Calculated properties

We ran RPBE on a single Zn adatom on bare TaC(100) (unreacted with the surface) (remark: the same calculation in r2SCAN+rVV10 missed its lab check) and found that its E_bind vs. free atom (> 0 if bound) is 0.10 eV.

When the band of the Ga-O stretch of OH bonded to Ga (5 modes per cell) at the reacting site before the step O-H* + MoO2Cl2 → O-MoO2Cl* + HCl on OH/H-terminated GaAs(110) (one OH on each surface Ga, one H on each surface As) (1.4 nm² cell) is calculated with r2SCAN+rVV10, the harmonic freq. (intensity-weighted avg.) is 630 cm⁻¹ and the harmonic wavenumber after deuteration (H → D) is 634 cm⁻¹.

When the reaction Rh(CH2CHCHCH2)(Cp)* → Rh(cyclo[CCHCHCHCH])(CH2CHCHCH2)* + H* on Rh(100) is calculated with RPBE//rev-vdW-DF2 (remark: it probably has a faster way to split), the energy of the activated complex relative to the reactant in the gas phase is -0.73 eV.

When a single neon atom on a pristine suspended single-layer 1H-MoTe₂ membrane (at the transition state for passing through) is calculated with r2SCAN+rVV10, the highest harmonic wavenumber of the guest with the sheet frozen is 364 cm⁻¹, the 2nd largest harmonic wavenumber from the guest-only partial Hessian (sheet frozen) is 354 cm⁻¹ and the imaginary frequency along the path in the rigid-sheet approximation is 143 cm⁻¹.

We ran rev-vdW-DF2 on Ti(N(CH3)2)2Cl2 adsorbed on Al-terminated γ-TiAl(110) precovered with 7.3 CH3 per nm² (1.37 nm² cell) (remark: this method missed its lab check on clean surfaces; the surface itself rearranges; the layer rearranges into a lower form than its reference; an adsorbed state may be short-lived) and found that its energy of adsorption (negative = exothermic) is -0.46 eV.

We ran r2SCAN + T-matrix and Boltzmann transport on C-site Ta in 4H-SiC (4H polytype, quasi-cubic (k) C site, charge +3, Ta relaxed off the site, like an interstitial beside a vacancy, no free-carrier scattering, 1e20 defects/cm³) (remark: this method missed its lab check on dopants that give free carriers; the defect's scattering is probably a little low) and found that its ⟨τ_ph-def⁻¹⟩ at 2 THz is 5.2 ns⁻¹, its ⟨τ_ph-def⁻¹⟩ at 3 THz is 120 ns⁻¹, its ⟨τ_ph-def⁻¹⟩ at 4 THz is 610 ns⁻¹, its ⟨τ_ph-def⁻¹⟩ at 6 THz is 320 ns⁻¹, its ⟨τ_ph-def⁻¹⟩ at 8 THz is 220 ns⁻¹ and its ⟨τ_ph-def⁻¹⟩ at 12 THz is 230 ns⁻¹.

When a Ga atom (bonded to 5 O; 3.47 Å from the defect) at an O vacancy holding one H (charge -1; as H on metal; the missing O was bonded to 3 Ga and 1 Zn; nearest metals Ga at 1.5 Å, Ga at 1.8 Å, Zn at 2.2 Å, Ga at 2.4 Å and Zn at 3.4 Å) in a-InGaZnO (In:Ga:Zn = 1:4:1) is calculated with r²SCAN (remark: not checked against measurements; a learned potential made the glass; it may ionize in a larger cell; metals trap two of the electrons, and in HSE06 such forms are almost never as stable as charge +1; without the cell's charged background, about 0.2 eV higher per unit of positive charge; with the core hole its sign may differ), the Ga 1s binding energy shift in the initial-state approximation, relative to the Ga mean in the pristine film is -0.29 eV and the initial-state gallium 1s core-electron binding energy minus that of the same atom without the defect is -0.13 eV.

We ran r2SCAN+rVV10 on the reaction O-H* + SiH3(NiPr2) → O-SiH3* + HNiPr2 (first ligand exchange) on dried amorphous SiO2, with strained, exposed Si and 1.4 free OH per nm² (1.45 nm² cell) (remark: not checked against measurements; a more strongly bound state lies off this path; may bind too strongly, as part of the slab is held; one patch of a glass that a learned potential made; the gas binds more strongly elsewhere, from where a barrier would be higher) and found that its initial-state adsorption energy ΔE_ads (negative if energetically favourable) is -0.92 eV.

We ran r²SCAN on Ru (Fm3̄m, cubic) (in shear on (001) along [100], other stresses relaxed) and found that its true (Cauchy) shear stress when sheared by 1.4% is 3.58 GPa and its true (Cauchy) shear stress when sheared by 3.5% is 8.97 GPa.

When the aqueous conversion of [Ce(C2O4)3(H2O)2]³⁻ (distorted dodecahedral, doublet, ligand bound by 6 carboxyl O) to [Ce(C2O4)3(H2O)]³⁻ (capped octahedral, doublet, ligand bound by 6 carboxyl O) (balanced by liquid water; ligand, in any protonation state: oxalate) is calculated with r2SCAN-D4/SMD//B3LYP-D4 with no outer waters (remark: not checked against measurements; Ce's f orbital was held fixed, which can move it by several kJ/mol), the ΔG° at 25 °C is 8.4 kJ mol⁻¹.

We ran HSE06 on the vacancy adjacent to a substitutional Ge atom in C (Fd3̄m, cubic) (charge 0, spin 1, about D3d symmetry, nucleus: C with 4 C at 1.53 to 1.55 Å, 2.44 Å from the atom with the most spin, mean of 12 alike) and found that its smallest-magnitude principal value of the ¹³C hyperfine tensor is 3.37 MHz, its A(¹³C) principal value (second largest in magnitude) is 3.45 MHz, its ¹³C hyperfine tensor eigenvalue with the largest absolute value is 7.28 MHz and its core spin-polarisation contribution to the ¹³C Fermi contact term is -1.25 MHz.

We ran r2SCAN+rVV10//rev-vdW-DF2 on the reaction Ni(iPr-amd)2(g) + AlH(CH3)2(g) → NiAl(s) + HiPr-amd(g) + CH3CHCH2(g) + CH3CCH(g) + CH3CN(g) + HCN(g) + 5/2 H2(g) + CH4(g) (HiPr-amd: N,N'-diisopropylacetamidine, iPr-amd: N,N'-diisopropylacetamidinate) (remark: this method missed its lab check, putting depositions too far uphill) and found that its reaction energy (electronic) is 3.36 eV, its free energy change of the reaction at 200 °C, 1 bar of each gas is -1.92 eV, its free energy change of the reaction at 300 °C, 1 bar of each gas is -2.87 eV and its free energy change of the reaction at 400 °C, 1 bar of each gas is -3.82 eV.